Simulation summary

## CoHfAs (Pnma)
PBEsol+DMFT results
largest long-lived d-shell local moment in the paramagnetic state: 0.101 Bohr magnetons
largest instantaneous d-shell magnetic moment: 1.381 Bohr magnetons
m*/m_band: 1.248

## LaAgCdP2 (P3m1), neutral P vacancy (next to 3 Ag, 1 Cd and 3 La), 45-atom cell, from the pure elements
DFT-r2SCAN results
defect formation energy: 2.87 eV

## Mg3HgTeSe3 (R3m)
DFT-PBEsol results
calculated bandgap energy: 1.07 eV

## lead palladium oxide (Imma), palladium-site silver, substituted fraction x = 1/8
DFT-HSE06 results
electronic DOS in a window of about ±0.4 eV centered on the Fermi energy: 0.165 states/eV per atom

## KGaCr2O8 (C2/m), neutral K interstitial, 36-atom cell
BLYP results
net spin magnetic moment per cell: 1 Bohr magnetons
maximum atom-resolved spin moment: 0.247 Bohr magnetons

## V₂AgLi₃K₂O₈ (P4̄)
optB88-vdW results
remark: doubtful: it includes the strain energy of another functional's geometry
E_form: -2.40 eV/atom

## Pt9Cu3B5 (P-62m), neutral Cu vacancy, 34-atom cell, from the pure elements
DFT-PBEsol results
defect formation energy: 0.58 eV

## RhLiNa₂H₆ (Fm3̄m)
DFT (LDA) results
volume: 8.9 Å3/atom

## wurtzite AlN (P63mc), Mn substituting for Al, 1 in 36
DFT-HSE06 results
calculated widest gap in the density of states around EF: 2.228 eV
calculated E_LUMO − E_HOMO: 1.833 eV
net spin magnetic moment per cell: 4 Bohr magnetons
maximum atom-resolved spin moment: 3.397 Bohr magnetons
experimental value: undoped AlN (2H, P63mc): band gap = 6.2 eV (300 K)

## silicon(II) sulfide (Cmc2₁), two-dimensional structure, 1L nanosheet
HISS results
remark: doubtful: this k-mesh is coarse for a metal
electron affinity: 4.50 eV

## GaCa₅ (P4/mmm)
DFT-HSE06 results
calculated bandgap energy: 0.00 eV

## AlGa₃SeTe₅ (Cm)
DFT-r2SCAN results
volume: 31.4 Å3/atom

## spinel cadmium indium oxide (Fd3̄m)
DFT-r2SCAN results
Voigt–Reuss–Hill shear modulus: 47.63 GPa
polycrystalline Young's modulus (Hill): 129.0 GPa
second-order elastic constant C11: 188.4 GPa
second-order elastic constant C12: 127.3 GPa
second-order elastic constant C44: 64.14 GPa
ν_VRH: 0.354

## Al₃Ru₂ (I4/mmm), ruthenium-site cobalt, substituted fraction x = 1/10
DFT-HSE06 results
substitutional energy: 1.20 eV

## Ba5CaMg4 (P4/mmm), (101) surface, 8.4 Å film
BEEF-vdW results
remark: doubtful
electronic DOS in a window of about ±0.2 eV centered on the Fermi energy: 1.325 states/eV per atom

## Ta₃B₂ (P4/mbm)
BEEF-vdW results
electronic DOS in a window of about ±0.4 eV centered on the Fermi energy: 0.295 states/eV per atom